Calculated properties

ScIn<sub>2</sub>GaO<sub>6</sub> (R3), ε_[11-20] = -0.8%, uniaxial by hybrid DFT (HSE06) => calculated lowest direct bandgap 4.415 eV
potassium tetrafluoroargentate(II) (K<sub>2</sub>AgF<sub>4</sub>) (I4/mmm) by vdW-DF-C09 => D(E) averaged from about 0.2 eV below to about 0.2 eV above E<sub>F</sub> 0.397 states/eV per atom
galena (lead sulfide) (Fm-3m) by DFT (PBE) => directional harmonic mean hole mass ⟨1/m<sub>h</sub>*⟩⁻¹ 0.147 m_0 [lab value: hole mass = 0.1 m_e (halite, density-of-states)]
TiTaSiGe (Pmmm), -1.5% biaxial strain in the (001) plane by DFT (PBEsol) => longest Si bond length in the first coordination shell 2.996 Å, out-of-plane strain ε<sub>⊥</sub> for the (001) orientation 1.517 %